When a free-standing (101) film of 8 cation layers cut from polar orthorhombic (Pca21) HfO2 (polar axis c, with 3 × (O added as a peroxide) on each face per 36 Å² cell) is calculated with r²SCAN+rVV10 (remark: not checked against measurements; it may have no barrier to the lower form; only metastable), the mean bond length of peroxide O bound to 3 cations (at the polarization's positive face) is 2.27 Å and the mean Bader charge of peroxide O bound to 3 cations (at the polarization's positive face) is -0.74 e.
We ran r²SCAN+rVV10 on HNEtMe adsorbed on Ru(0001), with a full layer of H in fcc hollows (coverage 0.99 per nm², intact) and found that its shortest bond from adsorbate N to surface Ru is 2.65 Å, its largest change in C-N bond length on adsorption is 0.013 Å and its largest change in C-H bond length on adsorption is -0.011 Å.
When the gas-phase dissociative electron attachment e⁻ + AsH2(OEt) → AsH2 + OEt⁻ is calculated with B2GP-PLYP-D3(BJ)//ωB97X-D3(BJ) (remark: not checked against measurements), the thermochemical threshold energy at 0 K is 1.24 eV.
We ran LAK on r²SCAN geometries on an O atom (bonded to 3 In and 1 Ga; 2.53 Å from the defect) at interstitial H (charge -1; as a hydroxyl; nearest metals Ga at 2.5 Å, In at 2.6 Å, In at 2.7 Å, Ga at 2.8 Å and In at 3.1 Å) in amorphous 4:1:1 indium-gallium-zinc oxide (remark: such values missed their lab check; a learned potential made the glass; metals trap two of the electrons, and in HSE06 such forms are almost never as stable as charge +1; includes a lasting rearrangement of the glass) and found that its quadrupole coupling C_Q of ¹⁷O is 3.13 MHz.